Calculated properties

Ba₁₂In₃O₄ [Im3̄] | r²SCAN+rVV10 | mean atomic volume 34.7 Å3/atom
Cs2Mo3O10 [C2/c] | r²SCAN | mean atomic volume 19.5 Å3/atom
GaSbO3 [Pcca] | HSE06 | mean atomic volume 13.5 Å3/atom
Sm(OH)₃ [P6₃/m] | r²SCAN+rVV10 | mean atomic volume 9.0 Å3/atom
Cu₂ZnSiTe₂Se₂ [Fmm2] | r²SCAN+rVV10 | mean atomic volume 23.5 Å3/atom
LaBiSb [P4/nmm] | r²SCAN+rVV10 | mean atomic volume 31.6 Å3/atom
PrFeCo₄ [P6̄m2] | r²SCAN | mean atomic volume 14.7 Å3/atom
Y₂O₂Se [P3̄m1] | r²SCAN+rVV10 | mean atomic volume 17.1 Å3/atom
Sc11Ge10 [I4/mmm] | r²SCAN | mean atomic volume 19.2 Å3/atom
KHf4S8 [R-3m] | r²SCAN | mean atomic volume 27.6 Å3/atom
CsNa2P [Pmmn] | HSE06 | mean atomic volume 32.0 Å3/atom
MgRuF₆ [R3̄] | r²SCAN | mean atomic volume 12.5 Å3/atom